Computed values

triclinic Hf15NiO32 (space group P1) was studied in r²SCAN, where its ΔH_f equals -3.58 eV per atom.

Within r²SCAN+rVV10, monoclinic BeLiB5As (space group C2/m) is found to have a ΔH_f of -0.23 eV per atom.

Within HSEsol, monoclinic Gd3KO2NI3 (space group C2/m) is found to have a ΔH_f of -2.37 eV per atom.

tetragonal Ta16RbSi4Te16 (space group P4/m) was studied in r²SCAN+rVV10, where its ΔH_f equals -0.60 eV per atom.